| Formula | Symmetry | Theory | Largest long-lived d-shell local moment in the paramagnetic state [μB] | Highest instantaneous on-site magnetic moment of the d electrons [μB] |
|---|---|---|---|---|
| tetragonal MnHg<sub>2</sub>MgTe<sub>4</sub> | P-4m2 | PBEsol+DMFT | 4.818 | 4.838 |